Calculated properties

4H-SiC (space group P6₃mc), Oᵢ-Cᵢ pair, 4H polytype, charge 0, C1 symmetry, local vibrational mode: the 3rd highest of 6, shared by the defect's C and O by PBEsol at r2SCAN's lattice => harmonic vibrational wavenumber 1012 1/cm